DFT results

transition state for the gas-phase protolysis reaction W(NH₂)₃Br₂ + NH₃ → W(NH₂)₄Br + HBr, doublet path by ωB97X-D3(BJ) → H-Br distance (forming bond) 1.54 Å, Mayer bond order of the developing hydrogen–bromine bond 0.76
the transition state of the gas-phase protolysis TaBr2I3 + HI → TaBrI4 + HBr, singlet path by ωB97X-D3(BJ) → H-Br distance (forming bond) 1.74 Å, Mayer bond order of the developing hydrogen–bromine bond 0.39